Computed values

compound; case; functional; remark; lowest-energy charge state with the Fermi level at the valence-band maximum of monoclinic ZrO2 [e]; stable charge with the Fermi level at the CBM of monoclinic ZrO2 [e]
interstitial-type H defect near the interface of a monoclinic ZrO2(001) layer on non-crystalline SiO2; on the a-SiO2 side, 1.5 Å from interface 1, bonds: 1 O at charge +1, 1 Si at charge -1; HISS; "one site in one model; shallow levels aren't counted; includes a wider rearrangement of the stack; its depth differs with its charge"; 1; -1